Simulation summary

Compound; Symmetry; Case; Method; Calculated E_gap [eV]
ordered Ge0.25Si0.75 (010) surface; No. 26; H-terminated 13.4 Å slab; HSE06@PBE; 1.32
NbRu2Al (110) surface; No. 225; 6.4 Å slab; DFT (LDA); 0.00
Na3Cl2I (11-20) surface; No. 164; 8.5 Å slab; vdW-DF2; 3.21
YLuO3; No. 156; -; revPBE; 4.32